formula & system & theory & remark & core-level Si 2p binding-energy shift (relative to the perfect crystal) [eV] \\
\hline
diamond cubic elemental silicon & substitutional C atom paired with a substitutional Sb atom, charge -1, atom: Si with 3 Si at 2.32 to 2.34 Å and 1 Sb at 2.56 Å, 2.6 Å from the defect & HSE06 ΔSCF on r2SCAN geometries & such values missed their lab check; one k-point can split like atoms by about 0.3 eV; the frozen core may make Si's shifts 10 to 20% too large & -0.31 \\